Crystal, Functional, Remark, Transition-state Ru–C bond length for the bond being broken [Å], d(C–H) at the transition state for the incipient bond [Å], Modulus of the imaginary harmonic frequency of the transition structure on a rigid slab [cm^-1], "q_ads(TS), net Bader charge [e]", "ZPE correction to Ea,fwd [eV]"
reaction Ru(C2H5)Cp(CO)2* + H* → RuCp(CO)2* + C2H6* on Ru(10-11), rev-vdW-DF2, "the barrier may be far too high, as the path may not begin at the reactant's lowest pose", 2.26, 1.76, 399, -1.03, 0.06